Calculated properties

CoTaTi (space group Fmmm) by r2SCAN meta-GGA → longest Co–neighbour distance in the first coordination sphere 2.571 Å
Co$_{2}$Ca$_{2}$N$_{3}$ (space group C2/m), at 20 GPa by GGA-PBEsol → longest Co–neighbour distance in the first coordination sphere 1.928 Å, relative volume change -11.41 %